1. AgNiAlF6 in P-31c: r2SCAN+U one-dimensional rms displacement of Ag atoms at 0 K 0.047 Å, one-dimensional rms displacement of Ni atoms at 0 K 0.044 Å, one-dimensional rms displacement of Al atoms at 0 K 0.048 Å, one-dimensional rms displacement of F atoms at 0 K 0.063 Å
2. Mg5Si2O8F2 in P21/c: r²SCAN one-dimensional rms displacement of Mg atoms at 0 K 0.050 Å, one-dimensional rms displacement of Si atoms at 0 K 0.040 Å, one-dimensional rms displacement of O atoms at 0 K 0.052 Å, one-dimensional rms displacement of F atoms at 0 K 0.059 Å
3. HoNbO4 in C2/c: r²SCAN one-dimensional rms displacement of Ho atoms at 0 K 0.030 Å, one-dimensional rms displacement of Nb atoms at 0 K 0.032 Å, one-dimensional rms displacement of O atoms at 0 K 0.055 Å
4. Ba4GaSbO8 in Cmmm: r²SCAN one-dimensional rms displacement of Ba atoms at 0 K 0.035 Å, one-dimensional rms displacement of Ga atoms at 0 K 0.039 Å, one-dimensional rms displacement of Sb atoms at 0 K 0.029 Å, one-dimensional rms displacement of O atoms at 0 K 0.060 Å
5. LiLa2RuO6 in P21/c: r²SCAN one-dimensional rms displacement of Li atoms at 0 K 0.087 Å, one-dimensional rms displacement of La atoms at 0 K 0.035 Å, one-dimensional rms displacement of Ru atoms at 0 K 0.031 Å, one-dimensional rms displacement of O atoms at 0 K 0.058 Å
6. NiCO3 in R-3c: r2SCAN+U one-dimensional rms displacement of Ni atoms at 0 K 0.039 Å, one-dimensional rms displacement of C atoms at 0 K 0.047 Å, one-dimensional rms displacement of O atoms at 0 K 0.053 Å
7. Fe5B2P in I4/mcm: r²SCAN one-dimensional rms displacement of Fe atoms at 0 K 0.039 Å, one-dimensional rms displacement of B atoms at 0 K 0.056 Å, one-dimensional rms displacement of P atoms at 0 K 0.044 Å
8. Mg6SeS5 in C2/m: r²SCAN one-dimensional rms displacement of Mg atoms at 0 K 0.059 Å, one-dimensional rms displacement of Se atoms at 0 K 0.041 Å, one-dimensional rms displacement of S atoms at 0 K 0.051 Å
9. K in Im-3m: r²SCAN one-dimensional rms displacement of K atoms at 0 K 0.101 Å
10. SiSeS in Cmmm: r2SCAN+rVV10 one-dimensional rms displacement of Si atoms at 0 K 0.052 Å, one-dimensional rms displacement of Se atoms at 0 K 0.049 Å, one-dimensional rms displacement of S atoms at 0 K 0.058 Å
11. LaPdTl in P-62m: r²SCAN one-dimensional rms displacement of La atoms at 0 K 0.039 Å, one-dimensional rms displacement of Pd atoms at 0 K 0.044 Å, one-dimensional rms displacement of Tl atoms at 0 K 0.036 Å
12. ScCoSi in Pnma: r²SCAN one-dimensional rms displacement of Sc atoms at 0 K 0.043 Å, one-dimensional rms displacement of Co atoms at 0 K 0.039 Å, one-dimensional rms displacement of Si atoms at 0 K 0.046 Å
13. ordered NaMgAs0.5P0.5 in P4mm: r²SCAN one-dimensional rms displacement of Na atoms at 0 K 0.083 Å, one-dimensional rms displacement of Mg atoms at 0 K 0.057 Å, one-dimensional rms displacement of As atoms at 0 K 0.044 Å, one-dimensional rms displacement of P atoms at 0 K 0.054 Å
14. Ba2Y2CuPtO8 in Pnma: r²SCAN one-dimensional rms displacement of Ba atoms at 0 K 0.037 Å, one-dimensional rms displacement of Y atoms at 0 K 0.034 Å, one-dimensional rms displacement of Cu atoms at 0 K 0.039 Å, one-dimensional rms displacement of Pt atoms at 0 K 0.025 Å, one-dimensional rms displacement of O atoms at 0 K 0.058 Å
15. RbK2TlI4 in P2/m: r2SCAN+rVV10 one-dimensional rms displacement of Rb atoms at 0 K 0.058 Å, one-dimensional rms displacement of K atoms at 0 K 0.070 Å, one-dimensional rms displacement of Tl atoms at 0 K 0.050 Å, one-dimensional rms displacement of I atoms at 0 K 0.054 Å
16. vacancy-ordered double perovskite Cs2TeBr6 in Fm-3m: r2SCAN+rVV10 one-dimensional rms displacement of Cs atoms at 0 K 0.053 Å, one-dimensional rms displacement of Te atoms at 0 K 0.040 Å, one-dimensional rms displacement of Br atoms at 0 K 0.057 Å
17. BaP15 in P-1: r2SCAN+rVV10 one-dimensional rms displacement of Ba atoms at 0 K 0.043 Å, one-dimensional rms displacement of P atoms at 0 K 0.055 Å
18. Ni7Zn6Ge2 in Fd-3m: r²SCAN one-dimensional rms displacement of Ni atoms at 0 K 0.044 Å, one-dimensional rms displacement of Zn atoms at 0 K 0.042 Å, one-dimensional rms displacement of Ge atoms at 0 K 0.041 Å
19. Sc2O2S in P63/mmc: r²SCAN one-dimensional rms displacement of Sc atoms at 0 K 0.041 Å, one-dimensional rms displacement of O atoms at 0 K 0.053 Å, one-dimensional rms displacement of S atoms at 0 K 0.046 Å
20. Zn3B7O13F in R3c: r²SCAN one-dimensional rms displacement of Zn atoms at 0 K 0.042 Å, one-dimensional rms displacement of B atoms at 0 K 0.048 Å, one-dimensional rms displacement of O atoms at 0 K 0.049 Å, one-dimensional rms displacement of F atoms at 0 K 0.063 Å
21. mawbyite (PbFe2(AsO4)2(OH)2): r2SCAN+U one-dimensional rms displacement of Pb atoms at 0 K 0.039 Å, one-dimensional rms displacement of Fe atoms at 0 K 0.042 Å, one-dimensional rms displacement of H atoms at 0 K 0.134 Å, one-dimensional rms displacement of As atoms at 0 K 0.035 Å, one-dimensional rms displacement of O atoms at 0 K 0.060 Å
22. LaCuO3 in Ama2: r²SCAN one-dimensional rms displacement of La atoms at 0 K 0.032 Å, one-dimensional rms displacement of Cu atoms at 0 K 0.037 Å, one-dimensional rms displacement of O atoms at 0 K 0.057 Å
23. SrLa2HfO6 in R3: r²SCAN one-dimensional rms displacement of Sr atoms at 0 K 0.039 Å, one-dimensional rms displacement of La atoms at 0 K 0.034 Å, one-dimensional rms displacement of Hf atoms at 0 K 0.029 Å, one-dimensional rms displacement of O atoms at 0 K 0.060 Å
24. Ag2GaS3 in Cc: r²SCAN one-dimensional rms displacement of Ag atoms at 0 K 0.052 Å, one-dimensional rms displacement of Ga atoms at 0 K 0.047 Å, one-dimensional rms displacement of S atoms at 0 K 0.055 Å
25. C6H15BrN3NaO3 in P31c: r2SCAN+rVV10 one-dimensional rms displacement of Na atoms at 0 K 0.068 Å, one-dimensional rms displacement of C atoms at 0 K 0.059 Å, one-dimensional rms displacement of O atoms at 0 K 0.068 Å, one-dimensional rms displacement of N atoms at 0 K 0.071 Å, one-dimensional rms displacement of H atoms at 0 K 0.138 Å, one-dimensional rms displacement of Br atoms at 0 K 0.054 Å
26. CrPSeS3 in C2/m: r2SCAN+rVV10 one-dimensional rms displacement of Cr atoms at 0 K 0.044 Å, one-dimensional rms displacement of P atoms at 0 K 0.047 Å, one-dimensional rms displacement of Se atoms at 0 K 0.042 Å, one-dimensional rms displacement of S atoms at 0 K 0.055 Å
27. V3S4 in P63/m: r²SCAN one-dimensional rms displacement of V atoms at 0 K 0.044 Å, one-dimensional rms displacement of S atoms at 0 K 0.047 Å
28. alpha-cristobalite GeO2 in P41212: r²SCAN one-dimensional rms displacement of Ge atoms at 0 K 0.039 Å, one-dimensional rms displacement of O atoms at 0 K 0.063 Å
29. FeAl3 in P42/mnm: r²SCAN one-dimensional rms displacement of Fe atoms at 0 K 0.036 Å, one-dimensional rms displacement of Al atoms at 0 K 0.052 Å
30. Y6N5 in C2/m: r²SCAN one-dimensional rms displacement of Y atoms at 0 K 0.034 Å, one-dimensional rms displacement of N atoms at 0 K 0.057 Å
31. CuSO4 in Pnma: r²SCAN one-dimensional rms displacement of Cu atoms at 0 K 0.045 Å, one-dimensional rms displacement of S atoms at 0 K 0.040 Å, one-dimensional rms displacement of O atoms at 0 K 0.060 Å
32. MgCdZn2Se4 in I-42m: r2SCAN+rVV10 one-dimensional rms displacement of Mg atoms at 0 K 0.060 Å, one-dimensional rms displacement of Cd atoms at 0 K 0.046 Å, one-dimensional rms displacement of Zn atoms at 0 K 0.050 Å, one-dimensional rms displacement of Se atoms at 0 K 0.044 Å